Computed values

formula	space group	system	theory	remark	E_surf with the bulk solid and H2 molecules as reference states [J/m^2]
orthorhombic ordered Sn0.5Ge0.5(100) surface	Pmma	8.6-Å-thick slab passivated with hydrogen	PET-OMAD-S (machine-learned potential)	-	0.349
monoclinic ordered Sn0.25Si0.25Ge0.5(100) surface	C2/m	20.5-Å-thick slab passivated with hydrogen	DFT-PBE	-	0.281
zinc-blende Si0.5Ge0.5(110) surface	F-43m	7.9-Å-thick slab passivated with hydrogen	PET-OMat-S (machine-learned potential)	-	0.157
diamond-cubic Ge	Fd-3m	(111) surface, 9.9 Å film, hydrogen-capped	DFT-PBEsol	-	0.310
3C-carborundum(110) surface	-	4.6-Å-thick slab passivated with hydrogen	PET-OMAD-S+D3(BJ) (machine-learned potential)	-	0.272
hexagonal diamond elemental tin(0001) surface	-	11.6-Å-thick slab passivated with hydrogen	PET-OMAD-S (machine-learned potential)	-	0.412
trigonal SnSi2Ge3(11-20) surface	P3m1	4.1-Å-thick slab passivated with hydrogen	DFT-PBEsol	-	0.231
Ge2Si	C2/c	(001) surface, 6.5 Å film, hydrogen-capped	DFT-PBEsol	-	0.243
rhombohedral ordered Si0.5Sn0.5(10-11) surface	R-3m	7.1-Å-thick slab passivated with hydrogen	DFT-PBEsol	-	0.332
Sn2GeSi	P3m1	(11-20) surface, 8.6 Å film, hydrogen-capped	SevenNet-l3i5 (machine-learned potential)	-	0.472
hexagonal diamond elemental silicon(11-20) surface	-	9.6-Å-thick slab passivated with hydrogen	MACE-MPA-0 (machine-learned potential)	-	0.026
trigonal ordered Sn0.25Ge0.75(11-20) surface	P3m1	8.3-Å-thick slab passivated with hydrogen	PET-OMAD-S (machine-learned potential)	-	0.323
trigonal ordered Si0.5Ge0.25Sn0.25(11-20) surface	P3m1	8.1-Å-thick slab passivated with hydrogen	RPBE	doubtful: it includes the strain energy of another functional's geometry	0.186
trigonal GeSi5(11-20) surface	P3m1	7.8-Å-thick slab passivated with hydrogen	PW91	doubtful: it includes the strain energy of another functional's geometry	0.041
wurtzite tin monocarbide(11-20) surface	-	7.1-Å-thick slab passivated with hydrogen	PET-OMat-S (machine-learned potential)	-	-0.300
orthorhombic ordered Ge0.25Si0.75(100) surface	Fmm2	11.7-Å-thick slab passivated with hydrogen	DFT (LDA)	-	0.065
monoclinic ordered Sn0.2Ge0.8(100) surface	C2/m	6.1-Å-thick slab passivated with hydrogen	MACE-MPA-0 (machine-learned potential)	-	0.404
monoclinic GeSi2(001) surface	C2/c	9.7-Å-thick slab passivated with hydrogen	AM05	doubtful: it includes the strain energy of another functional's geometry	0.111
cubic diamond (carbon)	-	(110) surface plane, 5.0-Å-thick slab passivated with hydrogen	DFT-PBE	-	-0.805
trigonal SnGeSi4(11-20) surface	P3m1	6.1-Å-thick slab passivated with hydrogen	PET-OMat-S (machine-learned potential)	-	0.075
SiGe5	I-4m2	(100) surface, 6.0 Å film, hydrogen-capped	DFT-PBE	doubtful: it includes the strain energy of another functional's geometry	0.324
orthorhombic ordered Sn0.25Si0.75(100) surface	Pmma	5.9-Å-thick slab passivated with hydrogen	RPBE	doubtful: it includes the strain energy of another functional's geometry	0.096
orthorhombic Si3GeSn2(100) surface	Imm2	6.2-Å-thick slab passivated with hydrogen	DFT-PBE	-	0.209
SnSi2	P3m1	(11-20) surface, 6.2 Å film, hydrogen-capped	PET-OMat-S (machine-learned potential)	-	0.083